DFT results

When the (10-10) surface of PdNi2 in P-3m1 (6.9 Å film) is calculated with DFT-PBE, the spin polarisation near the Fermi level is -74.56 %.
We ran DFT-PBE on the (111) surface of bcc Fe in Im-3m (4.1 Å film) and found that its spin polarisation near the Fermi level is -32.39 % and its largest spin moment on one atom is 2.838 μB.
When the (100) surface of CeCu2Ge2 in I4/mmm (4.1 Å film) is calculated with DFT-PBEsol, the spin polarisation near the Fermi level is 79.10 % and the largest spin moment on one atom is 0.706 μB.
When the (1 0 0) surface of BaFe2OS2 in No. 59 (slab thickness = 7.7 Å) is calculated with DFT-PBEsol (remark: doubtful), the spin polarisation near the Fermi level is -9.04 %.
We ran DFT-PBE on GeMn6NdSi5 in No. 183 and found that its spin polarisation near the Fermi level is 48.85 %, its largest spin moment on one atom is 2.740 μB and its energy of mixing from NdMn6Ge6 and NdMn6Si6 in the P6/mmm structure is -0.954 meV/atom.
We ran DFT (LDA) on a neutral Sr vacancy in Sr2FeCoO6 in Fm-3m (40-atom cell) and found that its spin polarisation near the Fermi level is -42.20 % and its largest spin moment on one atom is 2.303 μB.
When F substituting for O (next to 2 Ru) in Ba2HfRuO6 in P4/mmm (8.33% F) is calculated with DFT-PBEsol (remark: not the ground state; doubtful), the spin polarisation near the Fermi level is 2.56 %, the net spin moment of the cell is 3.089 μB and the largest spin moment on one atom is 1.100 μB.
When a (311) surface slab of Al (aluminum) (~11 Å thick, outermost Al replaced by Ti) is calculated with DFT-PBEsol, the spin polarisation near the Fermi level is 32.76 % and the largest spin moment on one atom is 0.591 μB.